Cs2NaScCl6 (space group P4/mmm), P4/mmm order with 33% unlike pairs; HSE06 hybrid DFT; volume per atom 30.5 A^3/atom